Simulation summary

Task: estimate the r2SCAN+rVV10 result for inverse spinel zinc orthostannate (space group No. 74).
Answer: electron DOS mass 0.24 m_0, density of states effective mass of holes m_dh 6.10 m_0, closest approach in energy of the next band to the lowest conduction band in the vicinity of the CBM 3.32 eV, electron effective mass in the lightest direction 0.25 m_0, electron effective mass in the heaviest direction 0.25 m_0 and energy separation between the CBM and the opposite-spin conduction band edge 0.00 eV
In the lab, Zn2SnO4 (Fd-3m) shows an electron mass of 0.23 m_e.

Q: What does r2SCAN give for SrZn4O5 (space group P3m1)?
A: The electron DOS mass is 0.42 m_0, the density of states effective mass of holes m_dh is 2.60 m_0, the closest approach in energy of the next band to the lowest conduction band in the vicinity of the CBM is 0.67 eV, the electron effective mass in the lightest direction is 0.26 m_0, the electron effective mass in the heaviest direction is 5.33 m_0 and the energy separation between the CBM and the opposite-spin conduction band edge is 0.00 eV.

Task: estimate the r2SCAN result for ordered ZnSn₀.₅Ge₀.₅N₂ (space group No. 31).
Answer: electron DOS mass 0.14 m_0, density of states effective mass of holes m_dh 1.42 m_0, closest approach in energy of the next band to the lowest conduction band in the vicinity of the CBM 2.16 eV, electron effective mass in the lightest direction 0.13 m_0, electron effective mass in the heaviest direction 0.16 m_0 and energy separation between the CBM and the opposite-spin conduction band edge 0.00 eV

Q: What does r2SCAN+rVV10 give for CuGaSeS (space group No. 24)?
A: The electron DOS mass is 0.13 m_0, the density of states effective mass of holes m_dh is 0.87 m_0, the closest approach in energy of the next band to the lowest conduction band in the vicinity of the CBM is 1.21 eV, the electron effective mass in the lightest direction is 0.14 m_0, the electron effective mass in the heaviest direction is 0.15 m_0 and the energy separation between the CBM and the opposite-spin conduction band edge is 0.00 eV.

Task: estimate the r2SCAN+rVV10 result for CdIn₂S₄ (cadmium indium sulfide) (space group No. 227).
Answer: electron DOS mass 0.15 m_0, density of states effective mass of holes m_dh 8.65 m_0, closest approach in energy of the next band to the lowest conduction band in the vicinity of the CBM 0.43 eV, electron effective mass in the lightest direction 0.15 m_0, electron effective mass in the heaviest direction 0.15 m_0 and energy separation between the CBM and the opposite-spin conduction band edge 0.00 eV
When it is measured, the electron mass is 0.3 m_e (density-of-states, Seebeck effect).

Task: estimate the a calculation of effective masses (r2SCAN on HSE06's structure, without spin-orbit coupling) result for strontium gallium oxide (SrGa₄O₇) (space group No. 15).
Answer: electron DOS mass 0.37 m_0, density of states effective mass of holes m_dh 6.82 m_0, average hole effective mass 2.80 m_0, closest approach in energy of the next band to the lowest conduction band in the vicinity of the CBM 2.65 eV, electron effective mass in the lightest direction 0.36 m_0 and electron effective mass in the heaviest direction 0.39 m_0

Q: What does r2SCAN give for TlScS2 (space group P63/mmc)?
A: The electron DOS mass is 4.19 m_0, the density of states effective mass of holes m_dh is 0.48 m_0, the closest approach in energy of the next band to the lowest conduction band in the vicinity of the CBM is 0.00 eV, the electron effective mass in the lightest direction is 0.98 m_0, the electron effective mass in the heaviest direction is 1.67 m_0 and the energy separation between the CBM and the opposite-spin conduction band edge is 0.00 eV.

Task: estimate the r2SCAN result for SrCaPb (space group Pnma).
Answer: electron DOS mass 0.41 m_0, density of states effective mass of holes m_dh 0.86 m_0, averaged hole mass from the r2SCAN meta-GGA 0.40 m_0, closest approach in energy of the next band to the lowest conduction band in the vicinity of the CBM 0.35 eV, electron effective mass in the lightest direction 0.11 m_0 and electron effective mass in the heaviest direction 0.83 m_0

Q: What does r2SCAN+rVV10, without spin-orbit coupling, at 300 K give for Cs₂MgFe(CN)₆ (cesium magnesium hexacyanoferrate(II)) (space group No. 225)?
A: The electron DOS mass is 6.21 m_0 and the density of states effective mass of holes m_dh is 12.68 m_0.

Q: What does r2SCAN+rVV10 give for K₆Si₂O₇ (space group No. 14)?
A: The electron DOS mass is 0.49 m_0, the density of states effective mass of holes m_dh is 11.18 m_0, the closest approach in energy of the next band to the lowest conduction band in the vicinity of the CBM is 1.54 eV, the electron effective mass in the lightest direction is 0.47 m_0, the electron effective mass in the heaviest direction is 0.51 m_0 and the energy separation between the CBM and the opposite-spin conduction band edge is 0.00 eV.

Task: estimate the r2SCAN result for CsBSe₃ (space group No. 14).
Answer: electron DOS mass 3.21 m_0, density of states effective mass of holes m_dh 2.28 m_0, closest approach in energy of the next band to the lowest conduction band in the vicinity of the CBM 0.00 eV, electron effective mass in the lightest direction 1.71 m_0, electron effective mass in the heaviest direction 3.78 m_0 and energy separation between the CBM and the opposite-spin conduction band edge 0.00 eV

Task: estimate the r2SCAN+rVV10 result for magnesium zinc sulfide (Mg₂ZnS₃) (space group No. 9).
Answer: electron DOS mass 0.26 m_0, density of states effective mass of holes m_dh 3.23 m_0, closest approach in energy of the next band to the lowest conduction band in the vicinity of the CBM 1.06 eV, electron effective mass in the lightest direction 0.26 m_0, electron effective mass in the heaviest direction 0.27 m_0 and energy separation between the CBM and the opposite-spin conduction band edge 0.00 eV

Task: estimate the r2SCAN+rVV10, without spin-orbit coupling, at 300 K result for sodium thallium sulfide (NaTlS₃) (space group No. 8).
Answer: electron DOS mass 0.70 m_0 and density of states effective mass of holes m_dh 3.84 m_0

Q: What does r2SCAN+rVV10 give for BaSrZnWO₆ (space group No. 216)?
A: The electron DOS mass is 4.00 m_0, the density of states effective mass of holes m_dh is 10.01 m_0, the closest approach in energy of the next band to the lowest conduction band in the vicinity of the CBM is 0.59 eV, the electron effective mass in the lightest direction is 1.68 m_0, the electron effective mass in the heaviest direction is 1.68 m_0 and the energy separation between the CBM and the opposite-spin conduction band edge is 0.00 eV.

Q: What does r2SCAN+rVV10 give for 8H-silicon carbide?
A: The electron DOS mass is 0.87 m_0, the density of states effective mass of holes m_dh is 2.41 m_0, the closest approach in energy of the next band to the lowest conduction band in the vicinity of the CBM is 0.05 eV, the electron effective mass in the lightest direction is 0.33 m_0, the electron effective mass in the heaviest direction is 0.61 m_0 and the energy separation between the CBM and the opposite-spin conduction band edge is 0.00 eV.
In the lab, SiC (phase not stated) shows an electron mass of 0.6 m_e.

Task: estimate the r2SCAN+rVV10 result for cesium zinc tin phosphide (Cs₂Zn₃SnP₄) (space group No. 8).
Answer: electron DOS mass 0.30 m_0, density of states effective mass of holes m_dh 0.78 m_0, closest approach in energy of the next band to the lowest conduction band in the vicinity of the CBM 0.92 eV, electron effective mass in the lightest direction 0.11 m_0, electron effective mass in the heaviest direction 3.11 m_0 and energy separation between the CBM and the opposite-spin conduction band edge 0.00 eV

Q: What does r2SCAN give for ilmenite-type CuVO3 (space group R-3)?
A: The electron DOS mass is 7.87 m_0, the density of states effective mass of holes m_dh is 14.36 m_0, the closest approach in energy of the next band to the lowest conduction band in the vicinity of the CBM is 0.06 eV, the electron effective mass in the lightest direction is 2.00 m_0, the electron effective mass in the heaviest direction is 5.69 m_0 and the energy separation between the CBM and the opposite-spin conduction band edge is 0.00 eV.

Task: estimate the r2SCAN result for SrSiN₂ (space group No. 14).
Answer: electron DOS mass 0.46 m_0, density of states effective mass of holes m_dh 1.68 m_0, closest approach in energy of the next band to the lowest conduction band in the vicinity of the CBM 0.49 eV, electron effective mass in the lightest direction 0.34 m_0, electron effective mass in the heaviest direction 0.59 m_0 and energy separation between the CBM and the opposite-spin conduction band edge 0.00 eV

Q: What does r2SCAN+rVV10 give for magnesium scandium aluminum oxide (MgScAlO₄) (space group No. 160)?
A: The electron DOS mass is 7.96 m_0, the density of states effective mass of holes m_dh is 11.03 m_0, the closest approach in energy of the next band to the lowest conduction band in the vicinity of the CBM is 0.33 eV, the electron effective mass in the lightest direction is 1.67 m_0, the electron effective mass in the heaviest direction is 40.54 m_0 and the energy separation between the CBM and the opposite-spin conduction band edge is 0.00 eV.

Q: What does r2SCAN, without spin-orbit coupling, at 300 K give for barium aluminum phosphide (Ba₃Al₂P₄) (space group No. 62)?
A: The electron DOS mass is 1.03 m_0 and the density of states effective mass of holes m_dh is 1.96 m_0.

Task: estimate the r2SCAN result for monoclinic Cu₂SiS₃.
Answer: electron DOS mass 0.32 m_0, density of states effective mass of holes m_dh 2.06 m_0, closest approach in energy of the next band to the lowest conduction band in the vicinity of the CBM 0.54 eV, electron effective mass in the lightest direction 0.23 m_0, electron effective mass in the heaviest direction 0.43 m_0 and energy separation between the CBM and the opposite-spin conduction band edge 0.00 eV

Task: estimate the r2SCAN+rVV10 result for BeP₂ (beryllium diphosphide) (space group No. 15).
Answer: electron DOS mass 1.30 m_0, density of states effective mass of holes m_dh 0.92 m_0, closest approach in energy of the next band to the lowest conduction band in the vicinity of the CBM 0.06 eV, electron effective mass in the lightest direction 0.39 m_0, electron effective mass in the heaviest direction 0.57 m_0 and energy separation between the CBM and the opposite-spin conduction band edge 0.00 eV

Q: What does r2SCAN+rVV10, without spin-orbit coupling, at 300 K give for In₂TeS₄ (space group No. 87)?
A: The electron DOS mass is 0.79 m_0 and the density of states effective mass of holes m_dh is 6.48 m_0.

Q: What does r2SCAN+rVV10 give for holmium manganese oxide (HoMnO₄) (space group No. 141)?
A: The electron DOS mass is 4.15 m_0, the density of states effective mass of holes m_dh is 3.96 m_0, the closest approach in energy of the next band to the lowest conduction band in the vicinity of the CBM is 0.53 eV, the electron effective mass in the lightest direction is 1.87 m_0, the electron effective mass in the heaviest direction is 6.13 m_0 and the energy separation between the CBM and the opposite-spin conduction band edge is 0.00 eV.